Simulation summary

compound, space group, case, functional, result, experiment
AlPS4 (aluminium thiophosphate), I-4, (001)-plane biaxial strain: +0.5%, OFR2, "energy relative to the unstrained cell 0.021 meV/atom; mean in-plane stress, positive in tension 0.108 GPa", -
Zn6Se5O, Pm, -, HSE06 hybrid DFT, volume 21 Å³ per atom, -
C2ClNO, P-1, -, HSE06+D3(BJ), calculated smallest direct gap 5.180 eV, -
N (elemental nitrogen), P6_3/mmc, uniaxially strained by +1.5% along [11-20], DFT-LDA, volume 18 Å³ per atom, -
Ga3AlN2P2, R3m, -, DFT (PBEsol), elastic constant C33 254.8 GPa; elastic constant C44 52.40 GPa; Poisson's ratio (Hill average) 0.291; Vickers hardness (empirical estimate) 8.107 GPa; longitudinal speed of sound in a polycrystal 6.461 km/s; transverse speed of sound in a polycrystal 3.506 km/s, -
Hg3Sb2AsP3, Cm, -, r2SCAN+D3(BJ), highest zone-centre vibration of the computed cell 384.2 cm⁻¹; energy of mixing from HgAsP and HgSbP in the R3m structure 2.778 meV/atom, -
SiO2 (silicon(IV) oxide), Ibam, uniaxially strained by -2.4% along [100], HSE06+BSE, binding energy of the lowest direct exciton 1.119 eV; refractive index at 589 nm with excitons 1.605, "unstrained SiO2 (quartz, P3121): refractive index = 1.553 (at 589.3 nm, 293 K); unstrained SiO2 (α-quartz, P3121): exciton binding energy = 0.6 eV (single crystal, approximate, absorption edge minus first exciton peak)"
BaCa3Zn2, P4mm, -, r2SCAN meta-GGA, volume 33 Å³ per atom, -
Zr4Ta4CuAu3, I4mm, -, DFT (PBEsol), energy of formation -0.3 eV per atom, -
ordered BeZn1.5Cd0.5Se2Te, P1, -, HSE06 hybrid DFT, calculated smallest direct gap 2.423 eV, -
MgScZnPt, P4mm, -, r2SCAN meta-GGA, calculated band gap 0.0 eV, -
La2Ni3P4, P-4m2, -, HSE06 hybrid DFT, calculated band gap 0.0 eV, -